Computed values

With HSE12, we obtain for monoclinic Nb9 Se1 Te17 (space group #8) an electronic density of states near the Fermi level (within about 0.4 eV) of 0.310 states/eV per atom.

With r2SCAN, we obtain for tetragonal Al2 Fe2 Pt1 Rh1 Ti2 (space group #115) an electronic density of states near the Fermi level (within about 0.4 eV) of 0.358 states/eV per atom, an electron spin polarization in an energy window around EF of 63.80 % and a largest local magnetic moment (spin contribution) of 1.248 μB.

With sX-LDA, we obtain for the (100) surface of CaAg2SnS4 (space group I-42m) (15.3 Å film) an ionization potential of 6.37 eV.

With HSE06, we obtain for the (10-10) surface plane of trigonal Ba1 O8 Ti1 V2 (space group #164) (film thickness 14.3 Å) a calculated bandgap of 3.88 eV.

With PBEsol, we obtain for monoclinic Ba8 Fe1 Ga3 Se4 (space group #8) a V/N of 35.4 Å^3/atom.

Calculations on the (11-20) surface plane of rhombohedral Ag1 Mg1 Pd1 Sr1 (space group #160) (film thickness 4.6 Å) with r2SCAN (remark: doubtful) yield a work function of 3.48 eV.

With LDA+U, we obtain for the (0 1 0) surface plane of orthorhombic Cl3 F1 K2 V1 (space group #71) (film thickness 4.9 Å) (remark: not the ground state) an ionization potential of 3.94 eV.

Calculations on the (10-10) surface plane of rhombohedral ordered Hg₀.₅Zn₀.₅O (space group #166) (film thickness 4.6 Å) with SevenNet-0 (machine-learned potential) yield a specific surface energy of 0.71 J/m².

Calculations on tetragonal Ag2 Au1 Cu1 (space group #123) with HISS yield a calculated bandgap of 0.00 eV.

Calculations on triclinic Br3 Cd1 Cl3 Rb1 Sb1 (space group #1) with HSE06 yield a calculated bandgap of 3.95 eV.

Calculations on the (11-20) surface plane of trigonal Al2 Cu3 Hf2 Ni1 (space group #156) (film thickness 6.2 Å) with r2SCAN yield a calculated bandgap of 0.00 eV.

With LDA, we obtain for the (1 0 1) surface plane of tetragonal Al3 Fe2 Pt1 (space group #123) (film thickness 11.0 Å) a work function of 3.88 eV.